DFT results

zirconium nitride (ZrN) (Fm-3m), point defect Ru_N
functional: RPBE on r2SCAN geometries
remark: not checked against measurements
heat of solution of ruthenium (references: bulk Ru, N2): 6.29 eV

phosphosilicate glass (PSG) with P:Si = 1:8 (Si32P4O74 model), one CO molecule, site of lowest insertion energy in one supercell, nearest atom of the unperturbed glass 2.76 Å from its center, tightest contact C–O 2.68 Å
functional: PBE0-D3(BJ) on r2SCAN+rVV10 geometries
remark: not checked against measurements; the glass is a bond-switching model
incorporation energy E_inc (free-gas reference, negative means bound): -0.24 eV